Computed values

When tetrakis(dimethylamido)hafnium adsorbed on a full inhibitor layer of (dimethylamino)trimethylsilane (bound by SiMe3(NMe2) → SiC5H14N* + ½ H2; 1.9 per nm²), less one molecule per cell, on distorted bare cubic TaN(100) surface (1.54 nm² of surface per supercell) is calculated with r2SCAN+rVV10 (remark: the ideal slab's distortion is peculiar to this cell), the shortest nitrogen–tantalum distance, from the molecule to the surface is 2.24 Å, the shortest hafnium–nitrogen distance, from the molecule to the surface is 2.26 Å, the vertical position of the precursor's Hf atom relative to the topmost non-hydrogen atom of the unperturbed layer, positive above is -1.8 Å and the Bader net charge of the adsorbate is -0.07 e.